Computed values

HSE06-D3(BJ)//r²SCAN+rVV10 run on SiO₂(101) (α-cristobalite, 4.9 single silanols/nm²), reaction O-H* + La(iPrCp)3 → O-La(iPrCp)2* + iPrCpH (first ligand exchange), 1.63 nm² cell (remark: crowded by its periodic images) finished: calculated gap of the thin slab with its surface states (at the transition state) = 3.94 eV